Calculated properties

Q: What does DFT (r2SCAN) give for Y2Co3Ni (R-3m)?
A: The unscreened plasma energy of free electrons is 2.84 eV, the least unscreened plasma energy over polarisations is 2.50 eV, the lowest plasmon is 13.87 eV, the plasmonic quality −ε1/ε2 at 633 nm is 0.09, the sunlight absorbed by an opaque piece is 40 % and the daylight through a 10 nm film is 22 %.

Q: What does DFT (r2SCAN) give for rock-salt LuS (Fm-3m)?
A: The unscreened plasma energy of free electrons is 7.40 eV, the lowest plasmon is 3.22 eV, the width of clear window above plasmon is 0.00 eV, the plasmonic quality −ε1/ε2 at 633 nm is 4.2, the sunlight absorbed by an opaque piece is 19 % and the daylight through a 10 nm film is 72 %.

Task: estimate the DFT (r2SCAN) result for La3Al3Si2 (Cmcm).
Answer: unscreened plasma energy of free electrons 2.51 eV, least unscreened plasma energy over polarisations 2.41 eV, lowest plasmon 13.26 eV, sunlight absorbed by an opaque piece 48 %, daylight through a 10 nm film 28 % and width of hyperbolic range 0.00 eV

Q: What does DFT (r2SCAN) give for Y2Mg2Cu (Ibam)?
A: The unscreened plasma energy of free electrons is 2.61 eV, the least unscreened plasma energy over polarisations is 2.48 eV, the lowest plasmon is 11.39 eV, the plasmonic quality −ε1/ε2 at 633 nm is 0.54, the sunlight absorbed by an opaque piece is 35 % and the daylight through a 10 nm film is 27 %.

Task: estimate the DFT (r2SCAN) result for ScAu8 (I4/mmm).
Answer: unscreened plasma energy of free electrons 5.24 eV, least unscreened plasma energy over polarisations 5.03 eV, plasmonic quality −ε1/ε2 at 633 nm 0.96, sunlight absorbed by an opaque piece 33 %, daylight through a 10 nm film 44 % and width of hyperbolic range 0.00 eV

Q: What does r2SCAN+rVV10 give for CaZrBi (P4/nmm)?
A: The unscreened plasma energy of free electrons is 2.59 eV, the least unscreened plasma energy over polarisations is 0.46 eV, the lowest plasmon is 14.31 eV, the interband onset is 0.50 eV, the sunlight absorbed by an opaque piece is 57 % and the daylight through a 10 nm film is 40 %.

Q: What does DFT (r2SCAN) give for ordered Mg0.8Zn0.2Au (P4/mmm)?
A: The unscreened plasma energy of free electrons is 8.33 eV, the least unscreened plasma energy over polarisations is 7.84 eV, the plasmonic quality −ε1/ε2 at 633 nm is 1.7, the sunlight absorbed by an opaque piece is 15 %, the daylight through a 10 nm film is 21 % and the width of hyperbolic range is 0.00 eV.

Q: What does DFT (r2SCAN) give for FeNiRh6 (P4/mmm)?
A: The unscreened plasma energy of free electrons is 6.31 eV, the least unscreened plasma energy over polarisations is 6.14 eV, the lowest plasmon is 8.84 eV, the plasmonic quality −ε1/ε2 at 633 nm is 0.71, the sunlight absorbed by an opaque piece is 22 % and the daylight through a 10 nm film is 11 %.

Task: estimate the DFT (r2SCAN) result for Mg5Ni (C2/m).
Answer: unscreened plasma energy of free electrons 5.45 eV, least unscreened plasma energy over polarisations 5.28 eV, lowest plasmon 11.52 eV, plasmonic quality −ε1/ε2 at 633 nm 0.66, sunlight absorbed by an opaque piece 25 % and daylight through a 10 nm film 16 %

Q: What does DFT (r2SCAN) give for BaMgPdGe2 (I-4m2)?
A: The unscreened plasma energy of free electrons is 4.29 eV, the least unscreened plasma energy over polarisations is 4.22 eV, the lowest plasmon is 12.26 eV, the sunlight absorbed by an opaque piece is 50 %, the daylight through a 10 nm film is 32 % and the width of hyperbolic range is 0.00 eV.

Task: estimate the DFT (r2SCAN) result for Y2ThSi4 (Immm).
Answer: unscreened plasma energy of free electrons 3.65 eV, least unscreened plasma energy over polarisations 2.89 eV, lowest plasmon 15.35 eV, plasmonic quality −ε1/ε2 at 633 nm 0.22, sunlight absorbed by an opaque piece 44 % and daylight through a 10 nm film 30 %

Task: estimate the DFT (r2SCAN) result for TiTaSi2Sb2 (P4mm).
Answer: unscreened plasma energy of free electrons 3.14 eV, least unscreened plasma energy over polarisations 1.99 eV, lowest plasmon 18.70 eV, sunlight absorbed by an opaque piece 50 %, daylight through a 10 nm film 17 % and width of hyperbolic range 0.00 eV

Q: What does r2SCAN+U give for Ca2CoO4 (Immm)?
A: The unscreened plasma energy of free electrons is 1.95 eV, the least unscreened plasma energy over polarisations is 0.38 eV, the lowest plasmon is 1.66 eV, the width of clear window above plasmon is 0.00 eV, the sunlight absorbed by an opaque piece is 69 % and the daylight through a 10 nm film is 63 %.

Q: What does DFT (r2SCAN) give for Ti3Sn (I4/mmm)?
A: The unscreened plasma energy of free electrons is 2.35 eV, the lowest plasmon is 16.26 eV, the sunlight absorbed by an opaque piece is 44 %, the daylight through a 10 nm film is 22 % and the mean interband ε2 from 800 to 2500 nm is 37.

Q: What does DFT (r2SCAN) give for Rh4AsP (P4/mmm)?
A: The unscreened plasma energy of free electrons is 6.47 eV, the least unscreened plasma energy over polarisations is 6.37 eV, the lowest plasmon is 21.64 eV, the sunlight absorbed by an opaque piece is 41 %, the daylight through a 10 nm film is 27 % and the width of hyperbolic range is 0.00 eV.

Q: What does DFT (r2SCAN) give for YMg2Ag3 (P4/mmm)?
A: The unscreened plasma energy of free electrons is 6.18 eV, the least unscreened plasma energy over polarisations is 5.65 eV, the lowest plasmon is 9.98 eV, the plasmonic quality −ε1/ε2 at 633 nm is 0.99, the sunlight absorbed by an opaque piece is 26 % and the daylight through a 10 nm film is 37 %.

Task: estimate the DFT (r2SCAN) result for Sr2Ag4In3Sn (P-4m2).
Answer: unscreened plasma energy of free electrons 4.86 eV, least unscreened plasma energy over polarisations 2.39 eV, lowest plasmon 9.72 eV, plasmonic quality −ε1/ε2 at 633 nm 1.2, sunlight absorbed by an opaque piece 29 % and daylight through a 10 nm film 38 %

Task: estimate the r2SCAN+rVV10 result for La4BBr5 (C2/m).
Answer: unscreened plasma energy of free electrons 1.92 eV, least unscreened plasma energy over polarisations 0.87 eV, lowest plasmon 10.21 eV, sunlight absorbed by an opaque piece 75 %, daylight through a 10 nm film 70 % and width of hyperbolic range 0.29 eV

Q: What does DFT (r2SCAN) give for Ti3Mn (Cmcm)?
A: The unscreened plasma energy of free electrons is 3.15 eV, the least unscreened plasma energy over polarisations is 3.00 eV, the lowest plasmon is 8.56 eV, the sunlight absorbed by an opaque piece is 45 %, the daylight through a 10 nm film is 28 % and the width of hyperbolic range is 0.00 eV.

Q: What does DFT (r2SCAN) give for Y3ZrCu4 (P4/mmm)?
A: The unscreened plasma energy of free electrons is 4.01 eV, the least unscreened plasma energy over polarisations is 2.68 eV, the lowest plasmon is 12.42 eV, the plasmonic quality −ε1/ε2 at 633 nm is 0.28, the sunlight absorbed by an opaque piece is 41 % and the daylight through a 10 nm film is 43 %.

Task: estimate the DFT (r2SCAN) result for Y6C2NSe3 (C2/m).
Answer: unscreened plasma energy of free electrons 3.18 eV, least unscreened plasma energy over polarisations 2.80 eV, lowest plasmon 1.13 eV, width of clear window above plasmon 0.49 eV, sunlight absorbed by an opaque piece 68 % and daylight through a 10 nm film 52 %

Q: What does DFT (r2SCAN) give for CaNi2Zn2 (I4/mmm)?
A: The unscreened plasma energy of free electrons is 4.10 eV, the least unscreened plasma energy over polarisations is 3.27 eV, the lowest plasmon is 11.56 eV, the plasmonic quality −ε1/ε2 at 633 nm is 0.69, the sunlight absorbed by an opaque piece is 33 % and the daylight through a 10 nm film is 33 %.

Task: estimate the DFT (r2SCAN) result for Zr6Rh2N (C2/m).
Answer: unscreened plasma energy of free electrons 2.98 eV, least unscreened plasma energy over polarisations 2.64 eV, lowest plasmon 14.21 eV, plasmonic quality −ε1/ε2 at 633 nm 0.14, sunlight absorbed by an opaque piece 41 % and daylight through a 10 nm film 23 %

Q: What does DFT (r2SCAN) give for Ba3Cu2Ga2 (C2/m)?
A: The unscreened plasma energy of free electrons is 2.15 eV, the least unscreened plasma energy over polarisations is 1.79 eV, the lowest plasmon is 9.38 eV, the plasmonic quality −ε1/ε2 at 633 nm is 0.34, the sunlight absorbed by an opaque piece is 46 % and the daylight through a 10 nm film is 40 %.